With MACE-MPA-0 (machine-learned potential), we obtain for Ni₃PdSn₃ (Cm, monoclinic) a ΔHf of -0.21 eV atom⁻¹.